Ba$_3$La$_6$CoRu$_2$ (P-31m, no. 162); MACE-MPA-0 (machine-learned potential); lowest optical phonon at the zone centre (negative if imaginary) 11.71 cm⁻¹